DFT results

formula  symmetry  method  result
Ba2Zn3  No. 166  r2SCAN+SOC  mean density of states in a window of roughly ±0.2 eV centred on E_F 1.077 states/eV per atom
La3In2Ga  No. 164  PBEsol  lowest q = 0 optical phonon frequency ν_opt (minus sign if imaginary) 59.50 cm-1